O12W4Y in I4/mmm, neutral interstitial yttrium (Y_i), 34-atom cell, from the pure elements by HSE (remark: doubtful: it includes the strain energy of another functional's geometry) -> formation enthalpy -3.33 eV
Hf2S6Ti, neutral titanium vacancy defect (Vac_Ti) in a sheet, 36-atom cell, from the pure elements by GGA-PBEsol (remark: doubtful) -> formation enthalpy 8.32 eV
TiRuAl5 in P4/mmm, neutral Ru-on-Al antisite (11-fold site), 28-atom cell, from the pure elements by mBEEF (remark: doubtful: it includes the strain energy of another functional's geometry) -> formation enthalpy 0.62 eV
Al2C2CrTi3 in P3m1, neutral aluminum vacancy defect (Vac_Al) (next to 6 Al, 3 Cr and 3 Ti), 32-atom cell, from the pure elements by PET-OMat-S (machine-learned potential) -> formation enthalpy 2.60 eV
IrO4Ru in I41md, neutral ruthenium vacancy defect (Vac_Ru), 24-atom cell, from the pure elements by GGA-PBEsol -> formation enthalpy 3.73 eV
Al6AuBa in P4/mmm, neutral aluminum vacancy defect (Vac_Al) (9-fold site), 32-atom cell, from the pure elements by PET-OMAD-S (machine-learned potential) -> formation enthalpy 1.36 eV
AlCaGa3 in I4mm, neutral aluminum vacancy defect (Vac_Al), 25-atom cell, from the pure elements by GGA-PBEsol -> formation enthalpy 0.31 eV
Cr5KS8 in C2/m, neutral interstitial potassium (K_i), 28-atom cell, from the pure elements by r²SCAN (remark: not the ground state) -> formation enthalpy 0.47 eV